Compound  Space group  Theory  Result
La2Mg4CoIr  Amm2, No. 38  DFT-r2SCAN  lanthanum 5d density of states at the Fermi energy per eV per lanthanum atom 0.82; lanthanum 4f density of states at the Fermi energy per eV per lanthanum atom 0.10; cobalt 3d density of states at the Fermi energy per eV per cobalt atom 0.54; iridium 5d density of states at the Fermi energy per eV per iridium atom 0.34
C4H7InO5  Cmcm, No. 63  r2SCAN with spin–orbit coupling  valence-band spin-splitting energy 0.00 meV; valence-band spin-splitting constant 0.00 eV Å; conduction-electron spin splitting 0.00 meV; linear spin-splitting coefficient of the conduction band 0.00 eV Å
ordered Ba0.5Ca0.5S  P4/nmm, No. 129  r2SCAN+rVV10  EFG tensor eigenvalue V_zz for Ba 5.67 ×10²¹ V/m²; EFG asymmetry parameter η at the Ba site 0.00; Ba quadrupolar coupling magnitude 32.3 MHz; highest NQR transition frequency for Ba 16.2 MHz; EFG tensor eigenvalue V_zz for Ca -2.68 ×10²¹ V/m²; EFG asymmetry parameter η at the Ca site 0.00
NaCaMoF6  P-31c, No. 163  r2SCAN+U  calculated bandgap 4.80 eV
Mg5CrRh6  Immm  DFT-r2SCAN  average Bader volume per Mg atom 5.1 Å^3; average Bader volume per Cr atom 10.6 Å^3; average Bader volume per Rh atom 23.0 Å^3
AgSn4  P4/nbm  DFT-r2SCAN  reflectance trough wavelength 410 nm; R at the reflectance dip 71 %
HfPdAu4  C2/m, No. 12  DFT-r2SCAN  unscreened intraband plasma energy 3.87 eV; smallest principal value of unscreened ħω_p 3.63 eV; solar absorptance of an opaque sample 44 %; luminous transmittance of a 10 nm thick film 26 %; hyperbolic bandwidth 0.00 eV; average interband dielectric loss factor ε″ over the 800–2500 nm band 37
ZrPd5P  P4/mmm, No. 123  DFT-r2SCAN  Im ε_inter at ħω = 0.5 eV 24; Im ε_inter at ħω = 0.75 eV 24; Im ε_inter at ħω = 1 eV 25; Im ε_inter at ħω = 1.25 eV 29; Im ε_inter at ħω = 1.5 eV 33; Im ε_inter at ħω = 2 eV 28